Formula	Symmetry	System	Theory	Remark	Result
MoCu₂Se₄	#40	-	rev-vdW-DF2	-	volume 20 Å^3/atom
Zn₂Ga₂Co₃	#166	-	DFT (PBEsol)	doubtful: the average over energy may be far from the value at the Fermi level itself, and can even change the other way	density of states within about 0.2 eV of the Fermi energy 0.798 states/eV per atom
ZnCa₂BaSi₂O₈	#164	-	SevenNet-0 (machine-learned potential)	-	min. optical phonon freq. at Γ (imag. as negative) -176.6 1/cm
Ni₈RhTi₂	#12	-	DFT (PBEsol)	-	volume 11 Å^3/atom
Zn₇HgS₆Se₂	#156	-	Stillinger-Weber (force field)	-	bulk modulus B_0 82 GPa
Al₅Pt₂Ir₃	#123	biaxially strained by -1% in the (001) plane	r2SCAN meta-GGA	-	volume 14 Å^3/atom
Y3MnAl3Ga2	P-62m	-	optPBE-vdW	-	volume 20 Å^3/atom
InGa5P3As3	Pmm2	-	DFT-LDA	-	ΔH_f -0.3 eV atom⁻¹
C₁₄H₂₄N₂NiO₁₅P₄	#15	-	DD-r2SCANH	-	theoretical band gap E_g 5.5 eV
VTlS₂O₈	#12	-	DFT-LDA	doubtful: it includes the strain energy of another functional's geometry	ΔH_f -1.8 eV atom⁻¹
AlNb₂C MAX phase	-	-	PBEsol+DMFT	-	largest persistent d-electron local moment in the paramagnet 0.062 μB; maximum equal-time d-shell moment 1.696 μB; quasiparticle mass renormalization 1.081
Pb₂Co₂Ir₂FeMn	#115	-	PET-OMat-S (machine-learned potential)	-	elastic stiffness coefficient c44 57.30 GPa; Poisson's ratio (Hill) 0.399; speed of sound (longitudinal, polycrystalline) 3.724 km/s; isotropic aggregate V_S 1.530 km/s; Debye temperature Θ_D from the average sound velocity 205.9 K